Calculated properties

Calculations on the (100) surface of YSc2InN4 (space group I-4m2) (6.9 Å film) with PBEsol yield an EA of 2.90 eV.
With vdW-DF2, we obtain for the (001) surface of TaSTe (space group I-4m2) (5.2 Å film) an electronic DOS in a window of about ±0.2 eV centered on the Fermi energy of 0.476 states/eV per atom.